| Compound | Space group | Functional | Remark | Result |
|---|---|---|---|---|
| Ge4Si | I-4m2 | PET-MAD-S 1.6 (machine-learned potential) | - | volume 22.3 Å³ per atom |
| C2 Ta1 Zr1 | P4/mmm, No. 123 | LDA (VWN) | - | DOS near E$_F$ (about ±0.2 eV) 0.291 states/eV per atom; mean Fermi velocity ⟨v$_F$⟩ 7.371 10⁵ m/s |
| O7 Sn1 Sr3 V1 | I4mm, No. 107 | PBE+U | - | unit-cell parameter a 4.054 Å; lattice parameter c 20.39 Å |
| Ge1 Sc2 Se2 Te2 | Imm2, No. 44 | LDA | doubtful: it includes the strain energy of another functional's geometry | E$_{form}$ -0.98 eV/atom |